Simulation summary

Compound; System; Method; Remark; Result
4H-SiC; Mo_Si, Si(k) site, total magnetization 0 μ_B (q = +2) and 1 μ_B (q = +1); HISS; this method missed its lab check; "(+2/+1) double donor level above the valence band 0.58 eV; (+2/+1) double donor level below the conduction band 3.10 eV"
Nb substitution at Mo paired with a neighbouring H adatom, free-standing 2D 2H-MoSe2; -; dielectric-dependent range-separated hybrid r²SCAN; "the same atoms are lower as another defect; such values missed their lab check"; "(0/-1) acceptor level above the valence band 2.12 eV; (0/-1) acceptor level below the conduction band 0.32 eV; (0/-1) transition level referenced to vacuum -3.87 eV"